First-principles data

| Crystal | Case | Method | Remark | Al 2p XPS peak position in binding energy (E_F = 0, calibrated to one measured peak) [eV] |
|---|---|---|---|---|
| a-HfO2 between two Ti3AlC(001) contacts | Al atom (bonded to 2 O at 1.82 to 1.84 Å and 4 Ti at 2.77 to 2.87 Å; in the electrode's outer plane) in a stack | r²SCAN ΔSCF | atoms' shifts narrowly missed their lab check; one small model of the interface; the stack's own moments are left out | 72.86 |
| amorphous Al2O3 film with TiN(001) top and bottom electrodes and 5.2 × 10¹⁴ cm⁻² of extra oxygen | Al atom (bonded to 1 H at 1.68 Å and 3 O at 1.74 to 1.80 Å; bonded to the added H; 2.8 Å into the amorphous Al2O3 from the electrode's outer plane) at H on O's site (1.8 Å into the amorphous Al2O3 from the electrode's outer plane) in a stack | LAK ΔSCF on r²SCAN geometries | atoms' shifts narrowly missed their lab check; one small model of the interface; the stack has a lower, rebuilt form; the oxide's binding energies are probably too high | 74.34 |